Computed values

Ta2RuB2 (P4/mnc) by r2SCAN -> mean Bader basin volume (Ta) 11.9 Å³, mean Bader basin volume (Ru) 15.5 Å³, mean Bader basin volume (B) 9.7 Å³
Sr₂CuAl (Amm2) by r2SCAN -> mean Bader basin volume (Sr) 24.6 Å³, mean Bader basin volume (Cu) 39.2 Å³, mean Bader basin volume (Al) 35.6 Å³
NaMn₂GaSe₄ (Pmn2₁) by r2SCAN+rVV10 -> mean Bader basin volume (Na) 10.1 Å³, mean Bader basin volume (Mn) 15.6 Å³, mean Bader basin volume (Ga) 14.4 Å³, mean Bader basin volume (Se) 37.4 Å³
K₃Ce₃TiS₈ (R3̄m) by r2SCAN+rVV10 -> mean Bader basin volume (K) 21.4 Å³, mean Bader basin volume (Ce) 20.5 Å³, mean Bader basin volume (Ti) 9.5 Å³, mean Bader basin volume (S) 33.4 Å³
BaIr₂Sn₂ (I4/mmm) by r2SCAN -> mean Bader basin volume (Ba) 24.2 Å³, mean Bader basin volume (Ir) 25.8 Å³, mean Bader basin volume (Sn) 20.4 Å³
CsNa₂VO₄ (I4̄2m) by r2SCAN -> mean Bader basin volume (Cs) 32.4 Å³, mean Bader basin volume (Na) 9.4 Å³, mean Bader basin volume (V) 7.7 Å³, mean Bader basin volume (O) 18.7 Å³
Ce₂VZnAs₂O₂ (P4̄m2) by r2SCAN -> mean Bader basin volume (Ce) 18.7 Å³, mean Bader basin volume (V) 13.0 Å³, mean Bader basin volume (Zn) 14.5 Å³, mean Bader basin volume (As) 27.7 Å³, mean Bader basin volume (O) 12.6 Å³
cubic ye'elimite (Ca₄Al₆O₁₂(SO₄)) by r2SCAN -> mean Bader basin volume (Ca) 14.1 Å³, mean Bader basin volume (Al) 3.5 Å³, mean Bader basin volume (S) 3.7 Å³, mean Bader basin volume (O) 20.1 Å³
Y₃InGe₂ (Pnma) by r2SCAN -> mean Bader basin volume (Y) 18.5 Å³, mean Bader basin volume (In) 28.4 Å³, mean Bader basin volume (Ge) 32.8 Å³
AgMn6(P3O10)(P2O7)2 (P21/m) by r2SCAN+U -> mean Bader basin volume (Ag) 22.2 Å³, mean Bader basin volume (Mn) 10.4 Å³, mean Bader basin volume (P) 2.8 Å³, mean Bader basin volume (O) 14.4 Å³
Hf₃MnRu₄ (P4/mmm) by r2SCAN -> mean Bader basin volume (Hf) 12.6 Å³, mean Bader basin volume (Mn) 11.4 Å³, mean Bader basin volume (Ru) 20.0 Å³
C₆H₂₆N₄O₁₀S₂ (P1̄) by r2SCAN+rVV10 -> mean Bader basin volume (C) 8.0 Å³, mean Bader basin volume (H) 3.9 Å³, mean Bader basin volume (O) 17.6 Å³, mean Bader basin volume (N) 11.8 Å³, mean Bader basin volume (S) 3.6 Å³
HfTaMn₂Ir₂Al₂ (P4̄m2) by r2SCAN -> mean Bader basin volume (Hf) 12.9 Å³, mean Bader basin volume (Ta) 13.9 Å³, mean Bader basin volume (Mn) 13.3 Å³, mean Bader basin volume (Ir) 26.9 Å³, mean Bader basin volume (Al) 7.6 Å³
Ni₅AuAl₆ (Cmmm) by r2SCAN -> mean Bader basin volume (Ni) 17.6 Å³, mean Bader basin volume (Au) 24.8 Å³, mean Bader basin volume (Al) 6.1 Å³
KBeCrTe₃ (Cmcm) by r2SCAN+rVV10 -> mean Bader basin volume (K) 21.9 Å³, mean Bader basin volume (Be) 3.1 Å³, mean Bader basin volume (Cr) 12.4 Å³, mean Bader basin volume (Te) 42.3 Å³
ScGaAl₂O₆ (C2/c) by r2SCAN -> mean Bader basin volume (Sc) 8.2 Å³, mean Bader basin volume (Ga) 7.2 Å³, mean Bader basin volume (Al) 3.6 Å³, mean Bader basin volume (O) 13.9 Å³
Mn₁₇Fe₁₂ (I4̄3m) by r2SCAN -> mean Bader basin volume (Mn) 12.8 Å³, mean Bader basin volume (Fe) 13.5 Å³
Ta₄Mo₃Fe (Pmmm) by r2SCAN -> mean Bader basin volume (Ta) 15.3 Å³, mean Bader basin volume (Mo) 17.6 Å³, mean Bader basin volume (Fe) 14.9 Å³
Ni₆As (P4/mmm) by r2SCAN -> mean Bader basin volume (Ni) 11.1 Å³, mean Bader basin volume (As) 15.5 Å³
K₂BaRhO₄ (I4̄m2) by r2SCAN -> mean Bader basin volume (K) 18.0 Å³, mean Bader basin volume (Ba) 24.1 Å³, mean Bader basin volume (Rh) 17.8 Å³, mean Bader basin volume (O) 15.3 Å³
La2Mn3Sb3O14 (C2/m) by r2SCAN+U -> mean Bader basin volume (La) 17.6 Å³, mean Bader basin volume (Mn) 10.3 Å³, mean Bader basin volume (Sb) 8.9 Å³, mean Bader basin volume (O) 13.3 Å³
Hf2ZnSi (P21/m) by r2SCAN -> mean Bader basin volume (Hf) 15.5 Å³, mean Bader basin volume (Zn) 18.4 Å³, mean Bader basin volume (Si) 21.2 Å³
K4FeP2S8 (P-1) by r2SCAN+rVV10 -> mean Bader basin volume (K) 21.5 Å³, mean Bader basin volume (Fe) 14.5 Å³, mean Bader basin volume (P) 10.6 Å³, mean Bader basin volume (S) 32.3 Å³
MnGaSe₃ (Pnma) by r2SCAN -> mean Bader basin volume (Mn) 11.5 Å³, mean Bader basin volume (Ga) 14.5 Å³, mean Bader basin volume (Se) 31.9 Å³
Y₂Zn₂Te (R3̄m) by r2SCAN -> mean Bader basin volume (Y) 17.1 Å³, mean Bader basin volume (Zn) 22.8 Å³, mean Bader basin volume (Te) 41.3 Å³
C₇H₅BrClNO₂ (P1) by r2SCAN+rVV10 -> mean Bader basin volume (C) 8.7 Å³, mean Bader basin volume (H) 6.1 Å³, mean Bader basin volume (O) 16.2 Å³, mean Bader basin volume (N) 15.8 Å³, mean Bader basin volume (Br) 34.1 Å³, mean Bader basin volume (Cl) 28.1 Å³
Pd₉Ga₂Bi (P4/mmm) by r2SCAN -> mean Bader basin volume (Pd) 15.9 Å³, mean Bader basin volume (Ga) 12.1 Å³, mean Bader basin volume (Bi) 18.2 Å³
Rb2Al2O(BO3)2 (P21/c) by r2SCAN -> mean Bader basin volume (Rb) 26.6 Å³, mean Bader basin volume (Al) 3.5 Å³, mean Bader basin volume (B) 1.7 Å³, mean Bader basin volume (O) 18.3 Å³
LiInBr₂ (Pnma) by r2SCAN+rVV10 -> mean Bader basin volume (Li) 3.8 Å³, mean Bader basin volume (In) 31.7 Å³, mean Bader basin volume (Br) 36.6 Å³
PaRuZn₂ (P2₁/m) by r2SCAN -> mean Bader basin volume (Pa) 20.9 Å³, mean Bader basin volume (Ru) 19.1 Å³, mean Bader basin volume (Zn) 15.3 Å³
CaIr₂AlSi (P4/nmm) by r2SCAN -> mean Bader basin volume (Ca) 12.5 Å³, mean Bader basin volume (Ir) 28.0 Å³, mean Bader basin volume (Al) 6.7 Å³, mean Bader basin volume (Si) 10.7 Å³
Na₂CdSe₂ (P3m1) by r2SCAN+rVV10 -> mean Bader basin volume (Na) 9.5 Å³, mean Bader basin volume (Cd) 23.4 Å³, mean Bader basin volume (Se) 40.3 Å³